DFT results

monoclinic NpLiCl$_{5}$ in C2/c was studied in r2SCAN+U, where its V$_{zz}$(Li) equals -0.013 ×10²¹ V/m², its asymmetry parameter of the electric field gradient at Li equals 0.78, its modulus of the lithium nuclear quadrupole coupling e²Qq/h equals 0.013 MHz and its Li NQR frequency ν$_{NQR}$ (highest line) equals 0.007 MHz.
K2ZnGeO4 in Pca2_1 was studied in r²SCAN, where its average volume per atom equals 15 Å³/atom.
Within r²SCAN, monoclinic PuBeF$_{5}$ in C2/c is found to have an electron DOS effective mass of 23 m_e, an effective conduction band density of states (300 K) of 2.8e+21 per cm³, a gap to the next-higher conduction band in the same spin channel of 0.00 eV, a ΔE from CBM to opposite-spin CBM of 1.66 eV, a hole density-of-states effective mass of 31 m_e and an effective valence band density of states (300 K) of 4.3e+21 per cm³.
Within r²SCAN, Y3Au2Zn3 in Cmcm is found to have a resistivity–mean free path product along the worst axis of 25.6 ×10⁻¹⁶ Ω m².